DFT results

Calculations on Tl₂AgCrS₄ [C2/c] with r²SCAN+rVV10 yield an electron occupation of the 6s subshell per thallium atom of 1.9, an occupied Tl 6s band centre relative to EF of -4.54 eV, an electron occupation of the 6p subshell per thallium atom of 1.0, an electron occupation of the 4d subshell per silver atom of 9.7, an occupied Ag 4d band centre relative to EF of -4.08 eV and an electron occupation of the 3d subshell per chromium atom of 4.9. Calculations on C₁₀H₁₀BiN₁₁ [Cmc2₁] with r²SCAN+rVV10 yield an electron effective mass along the c axis of 4.7 m0, an electron effective mass along b of 8.1 m0 and a me*[100] of 48 m0. With r2SCAN meta-GGA, we obtain for LiYbPd2Sn4 [Amm2] a partial DOS of Yb 5d states at EF per eV and Yb atom of 0.40, a partial DOS of Yb 4f states at EF per eV and Yb atom of 0.91, a partial DOS of Pd 4d states at EF per eV and Pd atom of 0.17, a partial DOS of Sn 5s states at EF per eV and Sn atom of 0.083 and a partial DOS of Sn 5p states at EF per eV and Sn atom of 0.32. With r²SCAN+U, we obtain for SmCoB5O10 [P21/c] an absolute difference between majority- and minority-spin VBM energies of 0.21 eV and an absolute difference between majority- and minority-spin CBM energies of 1.97 eV.